Calculated properties

β-Ga2O3 (C2/m) with Nb on 8.33% of the Ga sites (3.2×10²¹ cm⁻³), periodic array of neutral dopants, site beside 6 O, at the undoped r2SCAN lattice, site symmetry m, no spin-orbit coupling
functional: HSE06 on r2SCAN geometries
remark: not checked against measurements
impurity scattering potential for electrons (rms matrix element times cell volume) at q = 0.87 Å⁻¹ and 1.74 eV from the conduction band edge: 24 eV Å³

Te-doped 3C-SiC (F-43m) with 3.7% of the C sites substituted (1.8×10²¹ cm⁻³), periodic charge-neutral doping, pristine r2SCAN lattice constants, SOC not included
functional: TASK on r2SCAN geometries
remark: not checked against measurements; its carriers just fill a band of the ordered array, and might be free in a random alloy
impurity scattering potential for electrons (rms matrix element times cell volume) at q = 0.96 Å⁻¹ and 0.89 eV from the conduction band edge: 160 eV Å³

3C-SiC (F-43m) with Sb on 3.7% of the C sites (1.8×10²¹ cm⁻³), periodic array of neutral dopants, at the undoped r2SCAN lattice, no spin-orbit coupling
functional: r2SCAN meta-GGA
remark: not checked against measurements
impurity scattering potential for electrons (rms matrix element times cell volume) at q = 0.96 Å⁻¹ and 0.89 eV from the conduction band edge: 110 eV Å³

P42/mnm phase of SnO2 in which molybdenum substitutes for 2.08% of the tin atoms (5.7×10²⁰ dopants per cm³), periodic charge-neutral doping, pristine r2SCAN lattice constants, SOC not included
functional: r2SCAN meta-GGA
remark: not checked against measurements; dopant states pin the Fermi level, so the carrier count is an estimate
impurity scattering potential for electrons (rms matrix element times cell volume) at q = 0.57 Å⁻¹ and 1.07 eV from the conduction band edge: 76 eV Å³

InGaZnO4:Sc (R3m, 25% substitution on the Ga site, [Sc] = 3.1×10²¹ cm⁻³), crystalline, separate Ga and Zn layers, periodic dopants (q = 0), undoped r2SCAN cell, w/o SOC
functional: LAK on r2SCAN geometries
remark: not checked against measurements
impurity scattering potential for electrons (rms matrix element times cell volume) at q = 1.12 Å⁻¹ and 2.69 eV from the conduction band edge: 55 eV Å³

P42/mnm phase of SnO2 in which antimony substitutes for 3.12% of the tin atoms (8.6×10²⁰ dopants per cm³), periodic charge-neutral doping, pristine r2SCAN lattice constants, SOC not included
functional: LAK on r2SCAN geometries
remark: not checked against measurements
impurity scattering potential for electrons (rms matrix element times cell volume) at q = 0.66 Å⁻¹ and 1.28 eV from the conduction band edge: 120 eV Å³

InGaZnO4 (R3m) with [Zr_Ga] = 7.7×10²⁰ cm⁻³ (6.25% of all Ga sites), crystalline, separate Ga and Zn layers, periodic dopants (q = 0), undoped r2SCAN cell, w/o SOC
functional: r2SCAN meta-GGA
remark: not checked against measurements
impurity scattering potential for electrons (rms matrix element times cell volume) at q = 0.60 Å⁻¹ and 1.09 eV from the conduction band edge: 38 eV Å³

P63mc 4H-SiC with 0.781% substitution of Si by Ge (3.8×10²⁰ cm⁻³), periodic neutral impurity centers of 3m symmetry, hexagonal site with a first shell of 4 C, pristine r2SCAN lattice vectors, non-SOC calculation
functional: TASK on r2SCAN geometries
remark: not checked against measurements; another form is close in energy, and other methods may prefer it
impurity scattering potential for electrons (rms matrix element times cell volume) at q = 1.18 Å⁻¹ and 0.00 eV from the conduction band edge: 4 eV Å³

heavily doped Si (Fd-3m) with Ge substituting for 1.56% of the host atoms (7.7×10²⁰ cm⁻³), periodic charge-neutral doping, pristine r2SCAN lattice constants, SOC not included
functional: LAK on r2SCAN geometries
remark: not checked against measurements
impurity scattering potential for electrons (rms matrix element times cell volume) at q = 0.58 Å⁻¹ and 0.04 eV from the conduction band edge: 12 eV Å³

P63mc ZnO containing 2.6×10²¹ cm⁻³ of Y_Zn substitutional defects (6.25% of Zn sites), periodic charge-neutral doping, pristine r2SCAN lattice constants, SOC not included
functional: HSE06 on r2SCAN geometries
remark: not checked against measurements
impurity scattering potential for electrons (rms matrix element times cell volume) at q = 0.60 Å⁻¹ and 1.05 eV from the conduction band edge: 42 eV Å³

InGaZnO4 (R3m) with Si on 11.1% of the In sites (1.4×10²¹ cm⁻³), crystal with Ga and Zn in separate layers, periodic array of neutral dopants, at the undoped r2SCAN lattice, no spin-orbit coupling
functional: r2SCAN meta-GGA
remark: not checked against measurements
impurity scattering potential for electrons (rms matrix element times cell volume) at q = 0.73 Å⁻¹ and 1.51 eV from the conduction band edge: 44 eV Å³

InGaZnO4:Hf (R3m, 25% substitution on the Ga site, [Hf] = 3.1×10²¹ cm⁻³), crystalline, separate Ga and Zn layers, periodic dopants (q = 0), undoped r2SCAN cell, w/o SOC
functional: LAK on r2SCAN geometries
remark: not checked against measurements
impurity scattering potential for electrons (rms matrix element times cell volume) at q = 1.12 Å⁻¹ and 2.69 eV from the conduction band edge: 55 eV Å³

ZnO (P63mc) with F on 6.25% of the O sites (2.6×10²¹ cm⁻³), periodic array of neutral dopants, at the undoped r2SCAN lattice, no spin-orbit coupling
functional: LAK on r2SCAN geometries
remark: not checked against measurements
impurity scattering potential for electrons (rms matrix element times cell volume) at q = 0.60 Å⁻¹ and 1.05 eV from the conduction band edge: 39 eV Å³

InP (F-43m) with Si on 6.25% of the In sites (1.2×10²¹ cm⁻³), periodic array of neutral dopants, at the undoped r2SCAN+rVV10 lattice, no spin-orbit coupling
functional: TASK on r2SCAN geometries
remark: not checked against measurements
impurity scattering potential for electrons (rms matrix element times cell volume) at q = 1.07 Å⁻¹ and 0.81 eV from the conduction band edge: 32 eV Å³

InGaZnO4:Hf (R3m, 11.1% substitution on the Ga site, [Hf] = 1.4×10²¹ cm⁻³), crystalline, separate Ga and Zn layers, periodic dopants (q = 0), undoped r2SCAN cell, w/o SOC
functional: LAK on r2SCAN geometries
remark: not checked against measurements
impurity scattering potential for electrons (rms matrix element times cell volume) at q = 0.73 Å⁻¹ and 1.51 eV from the conduction band edge: 40 eV Å³

InGaZnO4:S (R3m, 6.25% substitution on the O site, [S] = 3.1×10²¹ cm⁻³), crystal with Ga and Zn in separate layers, periodic array of neutral dopants, site beside 1 Ga and 3 Zn, at the undoped r2SCAN lattice, site symmetry 3m, no spin-orbit coupling
functional: LAK on r2SCAN geometries
remark: not checked against measurements; another form is close in energy, and other methods may prefer it
impurity scattering potential for electrons (rms matrix element times cell volume) at q = 1.12 Å⁻¹ and 2.69 eV from the conduction band edge: 34 eV Å³

P63mc ZnO containing 2.6×10²¹ cm⁻³ of Br_O substitutional defects (6.25% of O sites), periodic charge-neutral doping, pristine r2SCAN lattice constants, SOC not included
functional: LAK on r2SCAN geometries
remark: not checked against measurements
impurity scattering potential for electrons (rms matrix element times cell volume) at q = 0.60 Å⁻¹ and 1.05 eV from the conduction band edge: 70 eV Å³

F-43m GaAs host with bismuth incorporated at 3.12% of the arsenic lattice positions (6.9×10²⁰ cm⁻³), periodic charge-neutral doping, pristine r2SCAN lattice constants, SOC not included
functional: TASK on r2SCAN geometries
remark: not checked against measurements
impurity scattering potential for electrons (rms matrix element times cell volume) at q = 0.96 Å⁻¹ and 0.42 eV from the conduction band edge: 55 eV Å³

Si (Fd-3m) substitutionally doped with 1.5×10²¹ cm⁻³ Sn (3.12 at.%), periodic charge-neutral doping, pristine r2SCAN lattice constants, SOC not included
functional: r2SCAN meta-GGA
remark: not checked against measurements
impurity scattering potential for electrons (rms matrix element times cell volume) at q = 1.15 Å⁻¹ and 0.13 eV from the conduction band edge: 15 eV Å³

InGaZnO4:H (R3m, 6.25% substitution on the O site, [H] = 3.1×10²¹ cm⁻³), crystal with Ga and Zn in separate layers, periodic array of neutral dopants, site beside 1 Ga and 3 Zn, at the undoped r2SCAN lattice, no spin-orbit coupling
functional: TASK on r2SCAN geometries
remark: not checked against measurements
impurity scattering potential for electrons (rms matrix element times cell volume) at q = 1.12 Å⁻¹ and 2.69 eV from the conduction band edge: 140 eV Å³

InGaZnO4 (R3m) with [Zr_In] = 7.7×10²⁰ cm⁻³ (6.25% of all In sites), crystalline, separate Ga and Zn layers, periodic dopants (q = 0), undoped r2SCAN cell, w/o SOC
functional: r2SCAN meta-GGA
remark: not checked against measurements
impurity scattering potential for electrons (rms matrix element times cell volume) at q = 0.60 Å⁻¹ and 1.09 eV from the conduction band edge: 38 eV Å³

F-43m InAs host with selenium incorporated at 3.12% of the arsenic lattice positions (5.6×10²⁰ cm⁻³), periodically arranged neutral impurities, cell dimensions from r2SCAN+rVV10 for the undoped crystal, no spin-orbit interaction
functional: LAK on r2SCAN geometries
remark: not checked against measurements
impurity scattering potential for electrons (rms matrix element times cell volume) at q = 0.90 Å⁻¹ and 1.27 eV from the conduction band edge: 58 eV Å³

InGaZnO4:Lu (R3m, 11.1% substitution on the In site, [Lu] = 1.4×10²¹ cm⁻³), crystalline, separate Ga and Zn layers, periodic dopants (q = 0), undoped r2SCAN cell, w/o SOC
functional: r2SCAN meta-GGA
remark: not checked against measurements
impurity scattering potential for electrons (rms matrix element times cell volume) at q = 0.73 Å⁻¹ and 1.51 eV from the conduction band edge: 28 eV Å³

Ge (Fd-3m) with As on 1.56% of the Ge sites (6.8×10²⁰ cm⁻³), periodic array of neutral dopants, at the undoped r2SCAN lattice, no spin-orbit coupling, conduction band edge taken at L
functional: LAK on r2SCAN geometries
remark: not checked against measurements
impurity scattering potential for electrons (rms matrix element times cell volume) at q = 0.96 Å⁻¹ and 0.02 eV from the conduction band edge: 100 eV Å³